DFT results

Formula; Space group; Theory; Bulk elastic modulus [GPa]
Fr2NaGaF6; Fm-3m; LDA+SOC; 50
TaAlRu3; Cmcm; PET-MAD-S 1.6 (machine-learned potential); 238
Al5PAsSb3; Imm2; SevenNet-l3i5+D3(BJ) (machine-learned potential); 66
CaGa3Ge; Cm; PET-OMat-S (machine-learned potential); 47
MgTiTa; P4/nmm; MACE-MPA-0 (machine-learned potential); 73
IrPt2; P-3m1; r²SCAN; 305
Mg6S2Te3Se; Cm; r²SCAN; 44
SnGe2SiTe8; P-4; GGA-PBEsol; 14
ScCoH6; R-3m; GAM; 75
Ti2RhNi; P4/mmm; GGA-PBEsol; 193
ordered Ta0.5Nb0.5V2; F-43m; GGA-PBEsol; 206
In3Ga2P2As3; C2; GGA-PBEsol; 65